{"compound": "AuAsTe", "space_group": "No. 14", "method": "TM", "calculated band gap Eg [eV]": 0.00}
{"compound": "BiHfSr2O6", "space_group": "No. 14", "method": "HSE06", "remark": "doubtful: a missing or small moment may come from starting with too little spin, or none", "calculated band gap Eg [eV]": 0.00}
{"compound": "Y4SnC2Bi", "space_group": "No. 187", "system": "(11-20) surface, 5.4 Å film", "method": "HSE06", "calculated band gap Eg [eV]": 0.00}
{"compound": "AlB2As3", "space_group": "No. 119", "method": "HSE06", "calculated band gap Eg [eV]": 1.36}
{"compound": "UCsO3Br", "space_group": "No. 11", "method": "HISS", "calculated band gap Eg [eV]": 4.43}
{"compound": "InGaBi2", "space_group": "C2/m", "method": "mBEEF", "calculated band gap Eg [eV]": 0.00}
{"compound": "MoLa2STe4", "space_group": "No. 6", "method": "HSE06+D3(BJ)", "calculated band gap Eg [eV]": 0.00}
{"compound": "Zn5PtLa6", "space_group": "No. 65", "system": "(010) surface, 7.8 Å film", "method": "PBEsol", "calculated band gap Eg [eV]": 0.00}
{"compound": "NbTa2ZrN4", "space_group": "No. 187", "system": "(11-20) surface, 6.0 Å film", "method": "HISS", "calculated band gap Eg [eV]": 0.00}
{"compound": "InHgPSe", "space_group": "No. 160", "system": "(11-20) surface, 12.6 Å film", "method": "HSE06", "calculated band gap Eg [eV]": 1.36}
{"compound": "ZnAgAu2", "space_group": "No. 123", "system": "(110) surface, 8.5 Å film", "method": "PBEsol", "calculated band gap Eg [eV]": 0.00}
{"compound": "Sn3Pd2RuMg3", "space_group": "No. 189", "system": "(10-10) surface, 13.1 Å film", "method": "r2SCAN", "calculated band gap Eg [eV]": 0.00}
{"compound": "Zn3Pd2Sc3", "space_group": "No. 189", "system": "(10-10) surface, 11.9 Å film", "method": "r²SCAN+D3(BJ)", "calculated band gap Eg [eV]": 0.00}
{"compound": "SnPb3Se4", "space_group": "No. 139", "method": "BEEF-vdW", "remark": "doubtful: the gap is so narrow that the bands may be crossed or inverted", "calculated band gap Eg [eV]": 0.02}
{"compound": "Hf3P", "space_group": "No. 82", "system": "(110) surface, 15.0 Å film", "method": "HSE06", "calculated band gap Eg [eV]": 0.00}
{"compound": "Sr2Ca3IrPd", "space_group": "P-1", "method": "r²SCAN+D3(BJ)+SOC", "calculated band gap Eg [eV]": 0.00}
{"compound": "Mo2TiZrW4S16", "space_group": "No. 38", "method": "LDA", "calculated band gap Eg [eV]": 0.00}
{"compound": "Pd8Te", "system": "thin (110)-oriented layer, about 12 Å thick, with Cu for the outermost Pd", "method": "HSE06", "calculated band gap Eg [eV]": 0.00}
{"compound": "Sn3AuSb", "space_group": "No. 14", "system": "(010) surface, 8.9 Å film", "method": "PBEsol", "calculated band gap Eg [eV]": 0.00}
{"compound": "K4InBrCl4", "space_group": "Cm", "method": "HSE06", "calculated band gap Eg [eV]": 4.10}
{"compound": "Rh5Ta4Mg", "space_group": "No. 123", "method": "r2SCAN", "calculated band gap Eg [eV]": 0.00}
{"compound": "Li3Pt3Ca5Sr", "space_group": "No. 8", "method": "HSE06", "calculated band gap Eg [eV]": 0.00}
{"compound": "InTiHf3", "space_group": "No. 63", "system": "(001) surface, 6.5 Å film", "method": "HISS", "calculated band gap Eg [eV]": 0.00}
{"compound": "AgRaSF", "space_group": "No. 129", "system": "(100) surface, 4.3 Å film", "method": "HSE06", "calculated band gap Eg [eV]": 2.00}
{"compound": "LaH2I", "space_group": "No. 164", "system": "two-dimensional crystal, 2 layers", "method": "N12-SX", "calculated band gap Eg [eV]": 3.05}
{"compound": "Mg2AuAg", "space_group": "Fm-3m", "system": "(110) surface, 4.6 Å film", "method": "r2SCAN", "calculated band gap Eg [eV]": 0.00}
{"compound": "RuTa2N3", "space_group": "No. 189", "method": "HSE06", "calculated band gap Eg [eV]": 0.00}
{"compound": "LaCuIrGe2", "space_group": "I-4m2", "system": "(100) surface, 8.3 Å film", "method": "HSE06", "calculated band gap Eg [eV]": 0.00}
{"compound": "SrMg2Ag4", "space_group": "I4/mmm", "system": "(100) surface, 3.6 Å film", "method": "BLYP", "calculated band gap Eg [eV]": 0.00}
{"compound": "Ni2TiZrGe2", "space_group": "No. 160", "system": "(11-20) surface, 6.0 Å film", "method": "N12", "calculated band gap Eg [eV]": 0.00}
{"compound": "ZnIr4Nb3", "space_group": "No. 123", "system": "(110) surface, 4.0 Å film", "method": "HSE06", "calculated band gap Eg [eV]": 0.00}
{"compound": "Pt4Rh3Ru2", "space_group": "No. 12", "method": "HSEsol", "calculated band gap Eg [eV]": 0.00}